orthorhombic BaAc2O4 (space group Cmcm)
functional: DFT (r2SCAN)
formation energy: -3.31 eV/atom

orthorhombic Sc2ZrTaReOs3 (space group Pmm2), (102) slab
functional: DFT (r2SCAN)
surface energy: 2.81 J/m2

K2Ba6CuTa3Nb6O30 (space group P2/m)
functional: hybrid DFT (HSE06)
calculated band gap: 2.36 eV

monoclinic ScSb3Se6 (space group P21/c)
functional: r2SCAN+rVV10
density: 5.33 g/cm³
energy above competing phases: 25 meV/atom
cohesive energy: 3.57 eV/atom